{"compound": "an O vacancy in amorphous In-Ga oxide (In:Ga = 1:1)", "system": "180-atom sample no. 3, Fermi level at the conduction band minimum, against ½O2", "method": "r²SCAN", "remark": "a learned potential made the glass; not checked against measurements", "E_f at the most stable site (q = 0) [eV]": 2.73}